Simulation summary

DFT-HSE06 predicts that SiPN3 (space group P2_1) has a lattice thermal conductivity (LTC) along the highest-LTC direction, HSE06-BTE, 300 K of 119.11 W/(m·K).

DFT-HSE06 gives Ag2ZnSiS4 (space group Pc) (temperature: 300) a lattice thermal conductivity (LTC) along the highest-LTC direction, HSE06-BTE, 300 K of 0.87 W/(m·K), a mean phonon thermal conductivity κ_ph at 300 K for isotopically pure material (Boltzmann transport, HSE06) of 0.82 W/(m·K), a relative contribution of four-phonon processes to the scattering of heat-carrying modes at 300 K, from the Boltzmann transport equation with HSE06 of 24.0 %, a κ-weighted median phonon MFP (HSE06, BTE, 300 K) of 47.7 nm, a HSE06 lattice thermal conductivity in the a direction at 300 K from the phonon BTE of 0.85 W/(m·K) and a lattice thermal conductivity along the b axis at 300 K from the Boltzmann transport equation with HSE06 of 0.75 W/(m·K).

DFT-HSE06 predicts that Bi2TiO5 (space group Cmc2_1) has a lattice thermal conductivity (LTC) along the highest-LTC direction, HSE06-BTE, 300 K of 1.89 W/(m·K).

DFT-HSE06 gives Ag2CdSnTe3S (space group P1) (temperature: 300) a lattice thermal conductivity (LTC) along the highest-LTC direction, HSE06-BTE, 300 K of 1.11 W/(m·K), a mean phonon thermal conductivity κ_ph at 300 K for isotopically pure material (Boltzmann transport, HSE06) of 1.04 W/(m·K), a relative contribution of four-phonon processes to the scattering of heat-carrying modes at 300 K, from the Boltzmann transport equation with HSE06 of 23.5 %, a κ-weighted median phonon MFP (HSE06, BTE, 300 K) of 77.3 nm, a HSE06 lattice thermal conductivity in the a direction at 300 K from the phonon BTE of 1.05 W/(m·K) and a lattice thermal conductivity along the b axis at 300 K from the Boltzmann transport equation with HSE06 of 0.99 W/(m·K).

DFT-HSE06 gives BaLu2O4 (space group Pnma) a lattice thermal conductivity (LTC) along the highest-LTC direction, HSE06-BTE, 300 K of 10.12 W/(m·K).

DFT-HSE06 gives SnAsN3 (space group P2_1) a lattice thermal conductivity (LTC) along the highest-LTC direction, HSE06-BTE, 300 K of 12.12 W/(m·K) and a κ_L enhancement of the isotopically pure crystal over natural abundance at 300 K in HSE06 of 1.1 %.

DFT-HSE06 gives ordered In1.5Al0.5O3 (space group R-3) a lattice thermal conductivity (LTC) along the highest-LTC direction, HSE06-BTE, 300 K of 12.81 W/(m·K).

DFT-HSE06 predicts that CuInTeS (space group I2_12_12_1) has a lattice thermal conductivity (LTC) along the highest-LTC direction, HSE06-BTE, 300 K of 4.95 W/(m·K).

DFT-HSE06 predicts that MgCN2 (space group R-3m) has a lattice thermal conductivity (LTC) along the highest-LTC direction, HSE06-BTE, 300 K of 25.84 W/(m·K) and a κ_L enhancement of the isotopically pure crystal over natural abundance at 300 K in HSE06 of 3.24 %.

DFT-HSE06 predicts that RbZnAuS2 (space group Cmme) (temperature: 300) has a lattice thermal conductivity (LTC) along the highest-LTC direction, HSE06-BTE, 300 K of 1.04 W/(m·K), a mean phonon thermal conductivity κ_ph at 300 K for isotopically pure material (Boltzmann transport, HSE06) of 0.73 W/(m·K), a relative contribution of four-phonon processes to the scattering of heat-carrying modes at 300 K, from the Boltzmann transport equation with HSE06 of 27.4 %, a κ-weighted median phonon MFP (HSE06, BTE, 300 K) of 3.5 nm, a HSE06 lattice thermal conductivity in the a direction at 300 K from the phonon BTE of 1.04 W/(m·K) and a lattice thermal conductivity along the b axis at 300 K from the Boltzmann transport equation with HSE06 of 0.31 W/(m·K).

DFT-HSE06 predicts that Li3NiFe4O8 (space group P-4m2) (temperature: 300) (remark: without scattering by spins, k-mesh untested) has a lattice thermal conductivity (LTC) along the highest-LTC direction, HSE06-BTE, 300 K of 5.22 W/(m·K), a mean phonon thermal conductivity κ_ph at 300 K for isotopically pure material (Boltzmann transport, HSE06) of 4.81 W/(m·K), a HSE06 lattice thermal conductivity in the a direction at 300 K from the phonon BTE of 4.94 W/(m·K), a lattice thermal conductivity along the b axis at 300 K from the Boltzmann transport equation with HSE06 of 5.22 W/(m·K) and a lattice part of the thermal conductivity parallel to c at 300 K (Boltzmann transport theory, HSE06 hybrid DFT) of 4.24 W/(m·K).